DFT results

[r²SCAN ΔSCF on r²SCAN+rVV10 geometries] β-Si3N4(0001) surface with 6.0 NH2 and 6.0 NH groups per nm², N atom (in a molecule with no bond to the surface; bonded to 2 C and Hf; accepting an H bond from N; one of 4 alike) of intact adsorbed Hf(NMe2)4, surface coverage 0.67 nm⁻² (remark: its lab check passed, but had no case like this): N 1s BE (vs. E_vac of the adsorbate-free surface, one-point calibration to experiment) = 402.26 eV, N 1s CLS relative to the substrate component = 1.84 eV, initial-state contribution to the N 1s core-level shift relative to the substrate peak = 1.48 eV, N 1s core-level shift from the substrate line (final-state part only) = 0.36 eV
[r²SCAN ΔSCF on r²SCAN+rVV10 geometries] bare Ge(100) slab with p(2×2) dimer buckling, N atom (bonded to 2 C and Si, and to Ge of the surface; one of 2 alike) of intact adsorbed SiH(NMe2)3, surface coverage 0.78 nm⁻² (remark: its lab check passed, but had no case like this): N 1s BE (vs. E_vac of the adsorbate-free surface, one-point calibration to experiment) = 405.10 eV